1. F on O's site in amorphous In-Ga oxide (In:Ga = 2:1), at an O site originally bonded to In at 2.08 Å, In at 2.14 Å, In at 2.15 Å, In at 2.40 Å: DFT-r2SCAN (remark: a learned potential made the glass; not checked against measurements; one site in one model) Fermi level, counted upwards from the conduction band minimum, at which the ion takes two electrons and parts into a neutral O vacancy and a distant ion (charge +1) 1.17 eV
2. reaction Mo((CH3)3CN)2(N(CH3)2)2* → Mo((CH3)3CN)2(N(CH3)2)* + N(CH3)2* on Si-terminated tetragonal MoSi2(112) precovered with 4.8 Cl per nm², 1.65 nm² surface supercell: rev-vdW-DF2 (remark: the surface itself rearranges; the layer rearranges into a higher form than its reference, and a lower one may exist) breaking Mo-N bond distance at the TS 3.45 angstrom, magnitude of the TS imaginary frequency with the slab atoms held fixed 150 cm^-1, net Bader charge of the adsorbate at the transition state -0.96 e, E$_{ZPE}$(TS) − E$_{ZPE}$(IS) -0.03 eV
3. monoclinic ZrO$_2$, Mg dopant on a Zr site ($\mathrm{Mg_{Zr}}$), total magnetic moment 1 μB for q = +1 and 0 μB for q = 0: DFT-r2SCAN (remark: the same atoms are lower as another defect; the host also self-traps holes; such energies were too low in their lab check) vertical excitation energy from the VBM to the defect level, initial charge state +1 1.44 eV
4. gallium zinc oxide (amorphous, 2 Ga per 1 Zn), Ga atom (bonded to 4 O; 3.32 Å from the defect) at an O vacancy with two H 3.4 and 5.8 Å away (charge +2; as one H on metal and a hydroxyl; the missing O was bonded to 2 Ga and 1 Zn; the metals nearest to the vacant site are Ga at 1.7 Å, Ga at 2.0 Å, Zn at 2.2 Å, Ga at 3.3 Å and Zn at 3.4 Å): DFT-r2SCAN (remark: not checked against measurements; a learned potential made the glass; includes a lasting rearrangement of the glass; without the cell's charged background, about 0.2 eV higher per unit of positive charge; with the core hole its sign may differ) initial-state ΔBE(Ga 1s) vs. the Ga mean in the defect-free film 0.09 eV, change in the atom's initial-state Ga 1s binding energy on introducing the defect -0.05 eV
5. alpha-Al2O3 (R-3c), Li on Al's site, net spin 1 μB at charge -1 and 0 μB at charge -2: DFT-HSE06 (remark: such energies were too low in their lab check) vertical emission energy for radiative electron capture at charge state -1 5.14 eV, E$_{abs}$ for electron photoemission to the conduction band from q = -2 (vertical) 7.67 eV, vertical optical emission energy, defect to valence band, charge -2 before capture 0.45 eV, vertical excitation energy from the VBM to the defect level, initial charge state -1 2.98 eV
6. a bilayer of GaSe-type Ga2SeTe (Se-Ga-Ga-Te from the bottom) on SnSe2 midway between AbC AbbA and AbC BccB stacking, sites lettered from the bottom, anions in capitals, strained to a common lattice: optB86b-vdW (remark: not checked against measurements; rough, as the gap is nearly or fully closed; sensitive to the choice of valence shells) energy relative to AbC AbbA stacking 25.63 meV per unit cell, d$_{int}$ (distance between the layers' facing atomic planes) 3.191 angstrom
7. O vacancy with added S near the amorphous Al$_2$O$_3$/amorphous SiO$_2$ interface, a-Al$_2$O$_3$ side of interface 1, d = 0.6 Å: HISS (remark: one site in one model; a lower structure may be missing; not checked against measurements) sulfur binding energy (positive when bound, relative to the free atom) for a midgap Fermi level in amorphous Al$_2$O$_3$ 4.01 eV
8. gaseous SbCl, name: antimony monochloride: G0W0@ωB97X-D3(BJ)//ωB97X-D3(BJ) (remark: not checked against measurements) ionisation energy of occupied level 1, counted from the highest, degenerate levels grouped 8.7 eV, ionisation energy of occupied level 2, counted from the highest, degenerate levels grouped 11.8 eV, ionisation energy of occupied level 3, counted from the highest, degenerate levels grouped 11.9 eV, ionisation energy of occupied level 4, counted from the highest, degenerate levels grouped 12.3 eV, ionisation energy of occupied level 5, counted from the highest, degenerate levels grouped 12.6 eV, ionisation energy of occupied level 6, counted from the highest, degenerate levels grouped 16.3 eV
9. InAlP$_2$ (P-4m2, no. 115), Sc dopant on an In site ($\mathrm{Sc_{In}}$): DFT-HSE06 only stable charge state q 0.00 e
10. CoSi$_2$(111) with an Si-Co-Si surface trilayer, originally bare, with an adsorbed Cl density of 8.2 atoms nm⁻², reaction 1/2 Cl2(g) → Cl(surface), surface unit cell of 1.10 nm²: RPBE//r2SCAN+rVV10 (remark: not checked against measurements) integral reaction energy at this coverage, averaged from zero coverage -1.70 eV, avg. reaction energy, initial coverage 3.6 nm⁻², final coverage as stated -1.82 eV
11. a-Ga$_2$O$_3$, O atom (neighbours Ga at 1.83 Å (which has 4 O), Ga at 1.89 Å (4 O), Ga at 1.98 Å (5 O); 2.41 Å from the defect) at interstitial H (charge -1; as H on metal; nearest metals Ga at 1.6 Å, Ga at 1.8 Å, Ga at 3.3 Å, Ga at 3.3 Å and Ga at 3.4 Å): DFT-r2SCAN (remark: such values missed their lab check; a learned potential made the glass; usually not the lowest form at this charge) C_Q (e²qQ/h) of ¹⁷O 4.91 MHz, quadrupolar asymmetry 0.56
12. hydroxylated m-HfO$_2$(001) slab with 7.6 bridge-bonded OH per nm² of surface, surface O atom (bonded to 2 Hf; accepting an H bond from N; 0.1 Å below the adsorbate-free surface's top heavy atom) beside reacted Zr(NMe2)4 (turned into C8H26N4Zr (with H2 from the slab, on O)), adsorbed at a surface density of 0.95 × 10¹⁴ per cm²: r2SCAN+rVV10 (remark: other products may be lower) shortest O–Hf bond 2.00 angstrom, O-Hf bond length (max) 2.04 angstrom, H···A distance as acceptor A in N–H···A 1.75 angstrom